DFT results

PBE run on TaWMo2 [Fm-3m, No. 225], (110) surface plane, 4.5 Å film finished: electron work function = 4.42 eV
PBE+D3(BJ) run on BiSb3Se2Te4 [Cm, No. 8], two-dimensional (2D) nanosheet, 1 layer finished: ionisation energy = 4.97 eV
r²SCAN run on TiLi [Pm-3m, No. 221] (remark: doubtful) finished: highest phonon frequency at q = 0 for the cell used in the calculation = 427.1 cm^-1
rVV10 run on SnCuO2 [P4mm, No. 99], two-dimensional (2D) nanosheet, 3 layers (remark: doubtful) finished: cleaving energy = 0.45 J/m2
rev-vdW-DF2 run on ordered WTe1.5S0.5 [Cm, No. 8] finished: calculated Eg (direct) = 0.999 eV
PBEsol run on LaNbO4 [I41/a, No. 88], neutral vacancy on the O sublattice, 24-atom cell, from the pure elements finished: formation enthalpy = 6.10 eV
rev-vdW-DF2 run on SnNbVS6 [Cm, No. 8], two-dimensional (2D) nanosheet, 2 layers finished: total magnetic moment per atom = 0.10 μB/atom
LDA run on Y4AgHg2In [R-3m, No. 166], (11-20) surface plane, 12.9 Å film (remark: doubtful: it includes the strain energy of another functional's geometry) finished: surface energy γ = 1.32 J/m2